Simulation summary

Mg-In-Ga compound Mg2InGa (P4/mmm); SG4; energy of formation: -0.14 eV per atom
Na2ScMnSe4 (sodium scandium manganese selenide) (P2/m); HSE06 hybrid DFT; computed band gap: 0.00 eV
RbAuSeS (Pmc2_1); WC; hole mass (harmonic mean over directions): 4.275 m_e; energy of mixing from RbAuS2 and RbAuSe2 in the P4/mbm structure: 2.106 meV/atom
CsAgO2 (cesium silver oxide) (C2/c); HSEsol+SOC (remark: doubtful); mean electron mass: 1.90 electron masses
VRuIrGa (F-43m); DFT (PBEsol); net moment: 0.24 μB per atom
Hf-Nb-Rh compound Hf3NbRh2 (P4/mmm); PET-MAD-S 1.6 (machine-learned potential); bulk modulus: 142 GPa
K2TiNbO6 (potassium titanium niobium oxide) (Fm-3m); DFT (PBEsol); energy of formation: -2.46 eV per atom
RbScSe2 (rubidium scandium selenide) (R-3m); r2SCAN meta-GGA; energy of formation: -1.86 eV per atom
Li2GaBO4 (I-4); DFT (PBEsol); elastic constant C33: 161.5 GPa; elastic constant C44: 107.7 GPa; Poisson's ratio (Hill average): 0.266; longitudinal speed of sound in a polycrystal: 7.509 km/s; transverse speed of sound in a polycrystal: 4.239 km/s; elastic Debye temperature: 677.0 K
B3N2P (I-4m2), at 5 GPa; r2SCAN meta-GGA; change in volume: -1.740 %
chalcopyrite CuGaTe2 (I-42d), +1.5% uniaxial strain along [001]; HSE06 hybrid DFT; volume: 27.8 Å³ per atom
Ba-Zn-In compound BaZnIn3 (I-4m2); HISS; density of states within about 0.2 eV of the Fermi level: 0.269 states/eV per atom; shear modulus (Hill average): 21.52 GPa; Young's modulus (Hill average): 55.30 GPa; elastic constant C11: 70.10 GPa; elastic constant C12: 21.64 GPa; elastic constant C13: 31.17 GPa
Nb-Pd compound NbPd (Pmma), on the lattice of VPd; HSE06 hybrid DFT (remark: without LO-TO splitting); top optical phonon: 315 cm⁻¹
Na2O (sodium oxide) (Pnma); HSE06 hybrid DFT; computed smallest direct gap: 3.492 eV
MgO (magnesium oxide) (Cmc2_1); PET-OMAD-S (machine-learned potential); elastic Debye temperature: 562.5 K [expt.: MgO (Fm-3m): Debye temperature 946 K (calorimetric, low-temperature limit)]
MgY2Ag (P4/mmm); DFT (PBEsol); lowest optical phonon at the zone centre (negative if imaginary): 91.67 cm⁻¹; resistivity from phonons at 300 K (in the basal plane): 48.09 μΩ cm; resistivity from phonons at 300 K (along c): 60.52 μΩ cm; electron-phonon coupling constant λ: 0.484; electrons' mean free path at 300 K: 3.967 nm